First-principles data

Crystal & System & Theory & Remark & Energy of the initial state relative to the neutral passivated site alone and H2O in the gas [eV] & Energy of the final state relative to the neutral passivated site alone and H2O in the gas [eV] \\
\hline
a Ga dangling bond (backed by three N) near the interface of SiO2 on the polar faces of Al0.25Ga0.75N & 0.6 Å into the Al0.25Ga0.75N from interface 1, the metal face, (0001), of Al0.25Ga0.75N against SiO2, total charge 0, reaction: among the atoms of Ga-H + H2O, a step that breaks Ga-H, Ga-O and O-H and forms Al-O, Ga-O and H-H & RPBE & one path at one site in one model; may include a change elsewhere in the stack; not checked against measurements & -0.58 & 0.29 \\